Task: estimate the HSE06 result for an iron interstitial defect in m-hafnium oxide (charge +2, spin 2, about Ci symmetry, nucleus: O with 4 Hf at 2.17 to 2.24 Å, 3.09 Å from the atom with the most spin, mean of 2 alike).
Answer: ¹⁷O Fermi contact term -0.13 MHz, A_dip(¹⁷O) (A∥ = A_iso + 2A_dip) -0.48 MHz, nuclear quadrupole coupling constant of ¹⁷O -0.70 MHz, quadrupole asymmetry parameter 0.58, spin-up minus spin-down electron count in the atom's Voronoi cell 0.002 electrons and l = 1 component of the spin population in the atom's PAW sphere 0.003 electrons

Task: estimate the DD-PBE0 on HSE06 geometries result for the oxygen-germanium pair (O_i–Ge_Si) in alpha-quartz silica (charge +1, spin 1/2, about C1 symmetry, nucleus: O with 1 O at 1.31 Å and 1 Si at 1.76 Å, part of the defect, 1.31 Å from the atom with the most spin).
Answer: ¹⁷O Fermi contact term -61.2 MHz, A_dip(¹⁷O) (A∥ = A_iso + 2A_dip) -83.6 MHz, nuclear quadrupole coupling constant of ¹⁷O -13.6 MHz and spin-up minus spin-down electron count in the atom's Voronoi cell 0.450 electrons